Calculated properties

When an In vacancy near the interface of HfO2 on In-terminated InAs(001) (3.5 Å into the InAs from interface 2, the lower cation-terminated (001) face of InAs against HfO2, at a site bonded to 4 As) is calculated with hybrid DFT (HSE06) (remark: one site in one model; a metastable level; not converged with the cell's size; this method missed its lab check; includes rebonding), the optical (vertical) defect level for charge 0 → -1, referenced to the valence band edge of InAs is 0.84 eV, the relaxation energy after the vertical transition from charge 0 to -1 is 0.65 eV and the mass-weighted structural difference between the equilibrium geometries in charge states 0 and -1 is 10.6 amu^½ Å.